Simulation summary

At the r2SCAN level, a Zn atom (with a share of the trapped electrons; neighbours O at 1.94, 1.99 and 1.99 Å; nearest metal In at 2.53 Å; 4.38 Å from the defect) at interstitial H (charge -1; as a hydroxyl; nearest metals Zn at 2.6 Å, Zn at 2.6 Å, Ga at 2.6 Å, Ga at 2.6 Å and In at 2.9 Å) in non-crystalline In–Ga–Zn oxide with [In]:[Ga]:[Zn] = 1:1:2 (remark: a learned potential made the glass; metals trap two of the electrons, and in HSE06 such forms are almost never as stable as charge +1; includes a lasting rearrangement of the glass) shows an increase in s-electron count within the atomic sphere relative to the same atom without the defect of 0.05.
According to r2SCAN, an In atom (with a share of the trapped electrons; neighbours O at 2.09, 2.12, 2.15 and 2.50 Å; nearest metal In at 2.92 Å; 3.59 Å from the defect) at interstitial H (charge -1; as a hydroxyl; nearest metals Ga at 2.4 Å, In at 2.8 Å, In at 2.9 Å, In at 3.1 Å and Ga at 3.1 Å) in non-crystalline In–Ga–Zn oxide with [In]:[Ga]:[Zn] = 3:2:1 (remark: a learned potential made the glass; metals trap two of the electrons, and in HSE06 such forms are almost never as stable as charge +1; includes a lasting rearrangement of the glass) has an increase in s-electron count within the atomic sphere relative to the same atom without the defect of 0.09.
At the r2SCAN level, an In atom (with a share of the trapped electrons; neighbours O at 2.16, 2.19, 2.19, 2.25 and 2.55 Å; nearest metal Zn at 2.63 Å; 2.0 Å from the defect) at an O vacancy (charge 0; the missing O was bonded to 1 In, 1 Ga and 2 Zn; nearest metals Zn at 1.8 Å, Ga at 1.9 Å, In at 2.0 Å, Zn at 2.5 Å and Zn at 3.7 Å) in InGaZnO4 (amorphous, quench rate = 270 K/ps) (remark: a learned potential made the glass) shows an increase in s-electron count within the atomic sphere relative to the same atom without the defect of 0.06.
At the r2SCAN level, an In atom (with a share of the trapped electrons; neighbours O at 2.12, 2.15, 2.20 and 2.33 Å; nearest metal In at 2.95 Å; 5.94 Å from the defect) at interstitial H (charge -1; as a hydroxyl; nearest metals Zn at 2.2 Å, Zn at 2.4 Å, In at 2.6 Å, In at 2.6 Å and In at 2.7 Å) in amorphous In-Zn oxide (In:Zn = 1:1) (remark: a learned potential made the glass; metals trap two of the electrons, and in HSE06 such forms are almost never as stable as charge +1; includes a lasting rearrangement of the glass) shows an increase in s-electron count within the atomic sphere relative to the same atom without the defect of 0.07.